first transition state in the aqueous cleavage of the Si-H bond of Si(GeH3)(SiH3)2-H (a cluster model of SiGe) by OH⁻, 3 further explicit waters, etchant at 1 mol/L, associative path; at this point: Si-O forms by B3LYP-D4/C-PCM -> Si-H bond distance (bond to the leaving group) 1.483 Å, magnitude of the imaginary wavenumber 99 cm-1, length of the forming Si–O bond 2.401 Å, angle between the forming bond and the leaving-group bond 76 degrees
clean m-ZrO₂(1̄11), surface Zr atom (bonded to 7 O, and to O of the adsorbate; 1.5 Å below the adsorbate-free surface's top heavy atom) beside reacted H2O2 (split into HO2 (on Zr) and H (on O)), θ = 0.75 nm⁻² by HSE06 ΔSCF on r2SCAN+rVV10 geometries (remark: its lab check passed, but had no case like this; other products may be lower; less sure for a transition metal in a compound) -> Zr 3d5/2 binding energy shift relative to the substrate peak 0.14 eV
a-In–Ga–Zn–O with cation ratio In:Ga:Zn = 1:1:4, O atom (neighbours Zn at 1.90 Å (which has 4 O), Zn at 1.95 Å (4 O), Zn at 1.97 Å (4 O), Zn at 2.10 Å (4 O); 3.32 Å from the defect) at an O vacancy holding one H (charge 0; as H on metal; the missing O was bonded to 4 Zn; nearest metals Zn at 1.5 Å, Zn at 2.3 Å, Zn at 2.9 Å, Zn at 3.1 Å and Zn at 3.2 Å) by HSE06 on r2SCAN geometries (remark: not checked against measurements; a learned potential made the glass; it may ionize in a larger cell; this form is never the stable one in HSE06) -> one-third of the trace of the ¹⁷O hyperfine tensor -48.6 MHz, smallest-magnitude principal value of the ¹⁷O hyperfine tensor -42.4 MHz, intermediate-magnitude principal component of the oxygen-17 hyperfine interaction -42.6 MHz, principal ¹⁷O hyperfine coupling constant of largest magnitude -60.9 MHz
T-phase (P42/nmc) HfO₂ (110) film with 8 layers of metal ions and vacuum on both sides, Miller indices based on a 3.6 × 3.6 × 5.2 Å unit cell, relaxed in-plane lattice constants, areas taken before relaxation, unpassivated by HSE06 on r2SCAN+rVV10 geometries (remark: not checked against measurements) -> specific surface energy (mean of both faces) 1.6 J/m², ΔE vs. bulk monoclinic (P21/c) 489.2 meV per cation, total energy of the corresponding bulk phase relative to the bulk m-phase (P21/c) 154.7 meV per cation, abs. face-to-face vacuum-level offset 0.02 eV
w-ZnO:Ca with Ca at 25% of cation sites, (0001) thin film under -1% biaxial strain, one quasirandom Zn₃₆Ca₁₂O₄₈ supercell by r2SCAN+rVV10 (remark: not checked against measurements) -> lattice parameter a 3.337 Å, lattice parameter c 5.278 Å
scandium-doped Hf₀.₅Zr₀.₅O₂ in the polar Pca2_1 phase, Sc on 6.25% of cation sites with compensating V_O on 1.56% of O sites, film constrained in plane to the (001) net of the polar phase, biaxially strained by +2%, own lowest-energy orientation, alloy modeled by one Hf₁₅Zr₁₅Sc₂O₆₃ SQS by GGA-PBEsol (remark: not checked against measurements) -> energy relative to the polar orthorhombic Pca2_1 film -13.3 meV per formula unit
gaseous InMe2(OH), name: hydroxodimethylindium by ωB97X-D3(BJ) -> In(center)–C(ligand) distance 2.139 Å, d(In–O) 2.006 Å, angle C-In-C 137 degrees, smallest C–In–O valence angle 110 degrees, maximum C-In-O angle 114 degrees
β-Ga₂O₃:Hf (C2/m, [Hf] = 6.3×10²⁰ cm⁻³, on 1.67% of Ga sites), dopants: neutral and periodic, site neighbors: 6 O, lattice: undoped r2SCAN, SOC: off by LAK on r2SCAN geometries (remark: the same calculation in HSE06 missed its lab check) -> Burstein–Moss shift of the undoped host at the same electron concentration in the rigid-band approximation 0.828 eV, Drude effective mass of the dopant-free host with as many conduction electrons, modelled with rigid bands 0.393 m_0, unscreened ħω_p (undoped host, rigid bands, same electron concentration) 1.49 eV
the gas-phase dissociation SnCl3(NiPr2)⁻ → SnCl3⁻ + NiPr2 by ωB97M-V//ωB97X-D3(BJ) (remark: not checked against measurements) -> D(0 K) 0.36 eV
β-Si₃N₄(101̄0) with mixed NH₂ (4.5 per nm²) and NH (4.5 per nm²) termination, reaction NH2* + H2S → SH* + NH3 (surface group's replacement), slab model with a 1.32 nm² lateral cell by ωB97M-V//r2SCAN+rVV10 with a CCSD(T) cluster correction (remark: not checked against measurements) -> ΔE_ads before reaction (negative if bound) -0.38 eV, E(separated products) − E(separated reactants) 0.27 eV, E(adsorbed products) − E(separated reactants), before desorption -0.09 eV, desorption energy of the gaseous product 0.37 eV
amorphous In-Ga-Zn oxide (In:Ga:Zn = 1:3:6), Ga atom (bonded to 4 O; 3.75 Å from the defect) at an O vacancy (charge +2; the missing O was bonded to 2 In, 1 Ga and 1 Zn; nearest metals In at 2.0 Å, Zn at 2.2 Å, Ga at 2.3 Å, In at 2.7 Å and Zn at 3.3 Å) by LAK on r2SCAN geometries (remark: such values missed their lab check; a learned potential made the glass; includes a lasting rearrangement of the glass) -> gallium-71 quadrupolar coupling C_Q 13.3 MHz
a-In–Ga–Zn–O with cation ratio In:Ga:Zn = 2:1:1, In atom (neighbours O at 2.04, 2.14, 2.15, 2.33 and 2.38 Å; nearest metal Ga at 3.22 Å; 4.68 Å from the defect) at interstitial H (charge 0; as H on metal; nearest metals In at 1.9 Å, Ga at 2.5 Å, In at 3.0 Å, Zn at 3.2 Å and In at 3.3 Å) by HSE06 on r2SCAN geometries (remark: a learned potential made the glass; the structure isn't a minimum in HSE06; this method's Ga and In couplings were 30 to 70% too small in two measured radicals; the isotropic part lacks core polarization; this form is never the stable one in HSE06) -> ¹¹⁵In isotropic hyperfine coupling constant -73.6 MHz, smallest-magnitude principal value of the ¹¹⁵In hyperfine tensor -71.8 MHz, ¹¹⁵In HFCC (intermediate-magnitude principal component) -74.2 MHz, ¹¹⁵In hyperfine interaction along the principal axis of strongest coupling -74.7 MHz
wurtzite GaN (P63mc), interstitial B by r2SCAN with HSE06 band edges (remark: a lower state may be missing; a charge may not be stable; such peaks were too low in GaN) -> vertical emission energy for radiative hole capture by the 0 state 1.69 eV
elementary step SiH₄* + * → SiH₃* + H* on Ru(101̄1) by r2SCAN+rVV10//rev-vdW-DF2 (remark: not checked against measurements) -> reaction energy for separately adsorbed reactants and products -1.18 eV
strontium-doped HfO₂ in the polar Pca2_1 phase, Sr on 3.12% of cation sites with compensating V_O on 1.56% of O sites, film constrained in plane to the (001) net of the polar phase, biaxially strained by -3%, own lowest-energy orientation, alloy modeled by one Hf₃₁SrO₆₃ SQS by r2SCAN+rVV10 (remark: not checked against measurements) -> energy relative to the polar orthorhombic Pca2_1 film -63.5 meV per formula unit
O-site N dopant in a-InGaZnO₄, O site coordinated by one Ga (1.86 Å), one In (2.17 Å) and two Zn (2.18, 2.19 Å) in the pristine host by HSE06 (relaxed in HSE06) (remark: a learned potential made the glass; not checked against measurements, and a related check on crystals missed; one site in one model) -> trap depth E_c − E_t (+/0) 0.44 eV, trap depth E_c − E_t (0/-) 0.72 eV, trap level E_t − E_v (+/-) 2.06 eV, trap level E_t − E_v (+/0) 2.20 eV, trap level E_t − E_v (0/-) 1.92 eV
the reaction Al(CH2CHCH2)(N(CH3)2)2* → Al(CH2CHCH2)(N(CH3)2)* + N(CH3)2* on Al/Rh-terminated RhAl(110) by rev-vdW-DF2 -> Al–N distance in the transition state, breaking bond 3.28 Å, modulus of the imaginary harmonic frequency of the transition structure on a rigid slab 126 cm-1, net Bader charge on the adsorbate in the activated complex -0.19 e, zero-point energy correction to the forward activation energy -0.07 eV
interstitial Co in amorphous Si₃N₄, q = +3, midgap Fermi level, mean over the most stable site in each supercell by PBEsol on r2SCAN geometries (remark: not checked against measurements; a learned potential made the glass; charge or spin leaves the guest in some cells; the guest binds to a flaw of the glass in some cells; an electronic state is unsure; this method may prefer other sites) -> heat of solution relative to bulk Co 4.98 eV, E_sol vs. isolated Co atom -0.84 eV
sinoite (Si₂N₂O), substitutional zinc on the silicon site, net magnetization 2 μB (q = 0), 1 μB (q = -1), metastable geometry for q = -1 by r²SCAN (remark: such values missed their lab check) -> effective harmonic phonon energy of the q = 0 potential energy curve in the 0/-1 configuration coordinate diagram 41 meV, Franck–Condon relaxation energy in charge state -1 after a vertical transition from charge state 0 0.62 eV, Huang–Rhys factor in charge state -1, starting from the geometry of charge state 0 9.7, effective harmonic phonon energy of the q = -1 potential energy curve in the 0/-1 configuration coordinate diagram 48 meV, PL band width W(0 K) for electron capture by the 0 state 0.50 eV
Σ19 (331)[11̄0] symmetric tilt grain boundary in fcc Ag by r²SCAN (remark: not checked against measurements) -> separation energy 1.61 J/m²
near-interface B_Si with added H in a-SiO₂/a-InGaZnO₄ (model 2), z = 3.0 Å into amorphous SiO₂, with z = 0 at interface 1 by r²SCAN (remark: one site in one model; one charge is only metastable; the same calculation in HSE06 missed its lab check) -> ε(+1/0) − E_VBM, a-InGaZnO₄ -1.78 eV
shorted capacitor with tetragonal (P42/nmc) ZrO₂(100) meeting the terminal Si plane of CoSi₂(001) at both interfaces, 8 cation planes thick, clamped to the polar phase's lattice, pseudocubic indices, fourfold axis in the plane along the polar phase's long axis, fluorite-type CoSi2 strained to fit the film, abrupt single-domain model by PBEsol on r2SCAN+rVV10 geometries (remark: not checked against measurements; the film's middle turned polar) -> ΔE vs. the same capacitor with a polar film 3 meV per formula unit
near-interface Si dangling bond with three O back-bonds at SiO₂/Si(110), 4.3 Å into the amorphous SiO2 from interface 2, total charge 0, reaction: Si• + HF → Si-F + H by r²SCAN (remark: one path at one site in one model; the released atom ends up bonded, not free; may include a change elsewhere in the stack; the reactants have a lower arrangement; not checked against measurements) -> energy of the initial state with respect to the neutral dangling bond plus free HF 0.06 eV
WSi2 (I4/mmm), C11b structure, in uniaxial strain normal to (001), lateral lattice held by r²SCAN (remark: past the first instability in r2SCAN) -> tension-positive in-plane direct stress along [100] at the highest stress reached 9.42 GPa, tension-positive in-plane direct stress at right angles to [100] at the highest stress reached 9.42 GPa, shortest W–Si bond length at peak stress among bonds present in the unstrained crystal 2.66 Å, max. W-Si interatomic distance at max. stress (zero-strain neighbor list) 3.10 Å, min. Si-Si distance at max. stress (neighbors defined at zero strain) 2.78 Å, d_max(Si–Si) at peak stress over the neighbour pairs of the undeformed lattice 2.84 Å
H/Si(111) at a coverage of one H on every top-layer Si atom, etch step (*Si)3SiH + I(g) → (*Si)3Si• + HI(g) (I• taking H), simulation box with 1.15 nm² in-plane area by HSE06-D3(BJ)//r2SCAN+rVV10 with a CCSD(T) cluster correction (remark: this method missed its lab check on barriers; semilocal DFT tends to lower or remove radicals' barriers; the saddle may be that of another motion; without the halogen atom's spin-orbit coupling) -> ΔE_TS vs. isolated reactants -0.03 eV
quartz (SiO₂) (No. 154), interstitial zinc (Znᵢ) diffusion, path: the lowest for long-range travel along one line, charge 0 by HSE06 (remark: a rival form or path lies close; not checked against measurements) -> migration volume (positive if pressure raises the barrier) 7.2 Å3, dE_m/dε for in-plane biaxial strain, (001) plane (ε > 0 in tension) -37 meV/%, (∂E_m/∂ε)_min over orientations, uniaxial stress along [100], tension positive -31 meV/%, (∂E_m/∂ε)_max over orientations, uniaxial stress along [100], tension positive -6 meV/%
SiI₂OH* → SiI₂* + OH* on Si-terminated tetragonal MoSi₂(112) by harmonic transition-state theory on rev-vdW-DF2 (remark: this method missed its lab check on barriers; a pose with a barely broken bond is lower; the saddle is mainly another motion than the bond's breaking) -> log10 of the site-normalized backward rate constant in s⁻¹ at unit coverages, 300 °C 9.3
two-atom system of uncharged Ca and Sr in free space, zero of energy at infinitely separated atoms, lowest electronic state obtained by scalar-relativistic CCSD(T) (remark: not checked against measurements) -> potential energy of interaction with the atoms 4 Å apart -0.010 eV
interstitial O near the interface of amorphous Al2O3 on amorphous InGaZn4O7, 0.6 Å into the amorphous InGaZn4O7 from interface 2, bonded to 1 In + 1 O + 1 Zn at charge 0, bonded to 1 Al + 2 In + 1 Zn at charge -2 by HSE06 (remark: one site in one model; a metastable level; not converged with the cell's size; this method missed its lab check) -> ε(-1/-2) − E_VBM, a-InGaZn₄O₇ 1.41 eV, E_c − E(-1/-2), amorphous InGaZn₄O₇ 1.07 eV, ε(-1/-2) − E_VBM, a-Al₂O₃ 1.53 eV, E_c − E(-1/-2), amorphous Al₂O₃ 3.91 eV
amorphous SiOₓ with x = 1.75 (modelled as Si40O70), reaction Si-Si + HF → Si-F + H-Si of one molecule with one Si-Si bond, at one 2.38 Å bond picked as typical, with the attacked Si bonded to 3 O and 1 Si, and the leaving Si to 3 O and 1 Si at angles of 109°, 110° and 117° to the bond by rev-vdW-DF2 on r2SCAN+rVV10 geometries (remark: the same calculation in r2SCAN+rVV10 missed its lab check on reaction energies; the glass is a bond-switching model) -> reaction energy ΔE referenced to the isolated molecule and the bare glass, negative if favorable -0.88 eV
Ti-substituted Pca2₁ ZrO₂, 6.25% of cation sites, (111) film, equibiaxial strain -2%, one SQS realization (Zr₃₀Ti₂O₆₄), lowest unconstrained path found for polarization switching in 32 f.u. by r2SCAN+rVV10 (remark: not checked against measurements) -> ferroelectric switching energy barrier 20.3 meV per formula unit
AlN (No. 186), (101̄0) cleavage through a layer of substitutional P on N sites, WZ structure, 1 P per 4 primitive 2D cells (1.62 per nm²), cell charge q = 0, cut where the layer spacing is 1.79 Å, Al and N outermost on each face, P on the cleaved face after relaxation by r²SCAN -> P Bader charge -2.12 e, minimum P-Al distance 2.228 Å, P height above the topmost host atom 0.87 Å